First-principles data

Task: estimate the r2SCAN+rVV10 result for the band of the bend of CH bonded to two C (the 6th highest in wavenumber of 6 such; one mode per cell) at the reacting site after the step O-H* + SiPh(OMe)3 → O-SiPh(OMe)2* + MeOH on SiO2 (amorphous, surface OH: 4.1 nm⁻²) (cell covering 1.5 square nanometres) (remark: not checked against measurements; one small patch, and a learned potential made the glass; the product may have lower forms).
Answer: IIR per cell (E ⊥ surface) 1.0 km/mol

Q: What does HISS give for Ir at the Hf position in monoclinic hafnium dioxide in P2_1/c (total magnetic moment 3 μB for q = +2 and 2 μB for q = +1, metastable configuration at q = +1) (remark: the spin is unsure; such values missed their lab check)?
A: The vertical emission energy for radiative capture of an electron by the defect in charge state +2 is 4.51 eV and the Franck-Condon photoionization energy for electron release from charge +1 is 6.32 eV.

Q: What does DD-PBE0 on HSE06 geometries give for the O-Pt pair (O_i–Pt_Si) in elemental silicon (Si) (charge +1, spin 1/2, about Cs symmetry, nucleus: Si with 1 Pt at 2.33 Å and 3 Si at 2.35 to 2.37 Å, 2.33 Å from the atom with the most spin) (remark: probably depends on the cell's size; the isotropic part lacks core polarization)?
A: The ²⁹Si isotropic hyperfine coupling constant is -16.3 MHz and the ²⁹Si dipolar hyperfine coupling T (A∥ = a_iso + 2T) is -13.1 MHz.

Task: estimate the B2GP-PLYP-D3(BJ)//ωB97X-D3(BJ) result for the gas-phase dissociative ionization e⁻ + SbH2(SiMe3) → SbH2⁺ + SiMe3 + 2 e⁻ (remark: not checked against measurements).
Answer: thermochemical onset at 0 K 11.23 eV

Task: estimate the DFT-HSE06 result for Na on Li's site in ferroelectric LiTaO3 in R3c (remark: this charge state isn't settled).
Answer: distance between Na and its nearest neighbor O in the +4 charge state 2.13 Å, off-center displacement of Na (charge state +4) 1.14 Å, distance between Na and its nearest neighbor O in the +3 charge state 2.12 Å, off-center displacement of Na (charge state +3) 0.89 Å, distance between Na and its nearest neighbor O in the 0 charge state 2.16 Å and off-center displacement of Na (charge state 0) 0.13 Å

Q: What does r2SCAN + harmonic transition-state theory give for interstitial H (H_i) diffusion in dipalladium silicide (Pd2Si) in P-62m (along [001], the slowest diffusion direction, tunneling neglected) (remark: not checked against measurements)?
A: The log10 of the diffusion coefficient in m²/s at 100 °C is -12.8, the log10 of the diffusion coefficient in m²/s at 400 °C is -10.2, the log10 of the diffusion coefficient in m²/s at 800 °C is -9.0, the effective activation energy of diffusivity, −kB d(ln D)/d(1/T), at 400 °C is 0.43 eV and the base-10 logarithm of the Arrhenius prefactor for diffusion in m²/s at 400 °C is -6.9.

Task: estimate the HSE06 on r2SCAN geometries result for a Zn atom (bonded to 4 O at 1.89 to 2.08 Å) in amorphous indium zinc oxide with an atomic In:Zn ratio of 1:3 (defect-free, melt-quenched sample 2) (remark: such values missed their lab check; a learned potential made the glass).
Answer: C_Q (e²qQ/h) of ⁶⁷Zn -26.1 MHz

Q: What does DLPNO-CCSD(T)/CBS//B3LYP-D4 plus ωB97M-V/SMD solvation give for the transformation of H2O plus S(GeH3)(GeH2OH) into GeH2(OH)2 plus SH(GeH3) under aqueous conditions (undissociated species, c = 1 mol/L, pure H2O as implicit solvent only) (remark: checked against only a few measurements)?
A: The reaction free energy at 25 °C is 10.9 kJ mol⁻¹.

Q: What does r2SCAN+rVV10 give for tricarbonyl(trimethylenemethane)ruthenium adsorbed on a full inhibitor layer of (dimethylamino)trimethylsilane (bound by SiMe3(NMe2) + H* → SiC3H9* + C2H7N; 2.5 per nm²), less one molecule per cell, on disordered RuO2/Ru(0001) with 3.8 OH nm⁻², a stand-in for ruthenium's native oxide (cell footprint 1.57 nm²) (remark: not checked against measurements; one patch of a glass that a learned potential made)?
A: The molecular ΔE_ads (negative for binding) is -0.70 eV.

Q: What does DFT-HSE06 give for a Si dangling bond (backed by two Si and one Ge, a model of the Pb1 centre) near the interface of SiO2 on biaxially strained Si0.75Ge0.25(001) (in-plane lattice constant of Si) (located in Si0.75Ge0.25, interface 1 at a distance of 1.0 Å) (remark: one site in one model)?
A: The net magnetic moment (spin only) in charge state 0 is 1 μ_B, the closest-neighbor bond length of the Si atom, to another Si, charge state 0 is 2.317 Å, the IAO charge on the silicon atom (q = 0) is -0.09 e and the max. Hirshfeld spin per atom (Si, q = 0) is 0.57 μ_B.

Task: estimate the r2SCAN+rVV10 result for isolated Sn atom on defective free-standing ML 1T-PtSe2 (one V_Se, upper Se sublayer) (at the transition state for crossing the sheet).
Answer: signed height from the midplane of the layer, positive above 1.12 Å, net atomic charge of Sn from Bader analysis 0.95 e, Hirshfeld-partitioned spin magnetization on Sn 0.14 μ_B, M_tot 2 μ_B, shortest tin–platinum distance 2.53 Å and E_def(sheet) 3.25 eV

Q: What does HSE06-D3(BJ)//r2SCAN+rVV10 give for the reaction N-H* + MoCl5 → N-MoCl4* + HCl at a full inhibitor layer of (dimethylamino)trimethylsilane (bound by SiMe3(NMe2) + H* → SiC3H9* + C2H7N; 2.5 per nm²) on amorphous Si2N2O surface terminated with 1.7 NH2, 3.4 OH and 3.4 NH groups per nm² (cell footprint 1.18 nm²) (remark: not checked against measurements; its edge-sharing tetrahedra may be unusually reactive; one patch of a glass that a learned potential made; the slab has a lower form)?
A: The transition-state energy relative to the separated reactants is -0.14 eV, the inhibitor-induced shift in transition-state energy (inhibited minus uninhibited surface, each at its best site) is 0.54 eV and the ΔEr for non-interacting reactants going to non-interacting products is 0.14 eV.

Q: What does ωB97M-V//ωB97X-D3(BJ) give for the electron-induced loss of a singly charged chlorine cation from gas-phase TiHCl2 leaving neutral TiHCl and 2 free electrons (remark: not checked against measurements)?
A: The thermochemical onset at 0 K is 17.57 eV.

Task: estimate the DFT-r2SCAN result for an O atom (bonded to 2 In and 1 Ga; 2.90 Å from the defect) at interstitial H (charge +1; as a hydroxyl; nearest metals Zn at 2.3 Å, In at 2.7 Å, In at 2.7 Å, In at 2.8 Å and Zn at 3.0 Å) in a-InGaZnO4 model prepared by cooling at 3 K/ps (remark: not checked against measurements; a learned potential made the glass; without the cell's charged background, about 0.2 eV higher per unit of positive charge; with the core hole its sign may differ).
Answer: O 1s BE shift (initial state only) vs. mean O BE of the defect-free film 0.18 eV and initial-state O 1s core-level binding energy shift relative to the same atom in the defect-free structure 0.06 eV

Task: estimate the DD-RSH-CAM result for Be at the Al position in Al7InN8 in Cm (ordered compound, not a random alloy, Wyckoff site 4b, 4 × N at d_avg = 1.89 Å) (remark: a lower state may be missing; this method missed its lab check).
Answer: (+1/0) thermodynamic transition level above the valence band edge 0.12 eV, (+1/0) thermodynamic transition level below the conduction band edge 5.11 eV, (0/−1) thermodynamic transition level above the valence band edge 1.69 eV and (0/−1) thermodynamic transition level below the conduction band edge 3.53 eV

Task: estimate the RPBE ΔSCF on r2SCAN+rVV10 geometries result for a C atom (bonded to 3 H and Al, and to Ir of the surface) of intact adsorbed AlMeCl2 on bare Ir(111) (coverage 0.98 per nm²) (remark: not checked against measurements).
Answer: core-level C 1s binding-energy shift (relative to C bonded to 3 H and Al in gaseous AlMeCl2, after adding the adsorbate-free surface's work function) -1.36 eV